First-principles data

ordered NaTa0.5Nb0.5O3 (P4/mmm)
functional: PBE
shear modulus (Hill average): 107.8 GPa
Young's modulus (Hill average): 271.6 GPa
energy relative to the P4mm structure: 3.64 meV/atom

SnTiWTe6 (Cm)
functional: PET-OMat-S (machine-learned potential)
shear modulus (Hill average): 10.97 GPa
Young's modulus (Hill average): 26.93 GPa
Poisson's ratio (Hill average): 0.227
longitudinal speed of sound in a polycrystal: 2.098 km/s
transverse speed of sound in a polycrystal: 1.246 km/s
elastic Debye temperature: 133.5 K

ordered Hg0.5Zn0.5Se0.5Te0.5 (P3m1)
functional: PET-MAD-S 1.6 (machine-learned potential)
shear modulus (Hill average): 18.50 GPa
Young's modulus (Hill average): 49.07 GPa
elastic constant C11: 71.70 GPa
elastic constant C12: 35.95 GPa
elastic constant C13: 28.80 GPa
elastic constant C33: 94.06 GPa

SO2 (P43212)
functional: PET-OMAD-S (machine-learned potential)
shear modulus (Hill average): 3.17 GPa
Young's modulus (Hill average): 7.53 GPa
elastic constant C11: 6.65 GPa
elastic constant C12: 3.27 GPa
elastic constant C13: 2.19 GPa
elastic constant C33: 7.61 GPa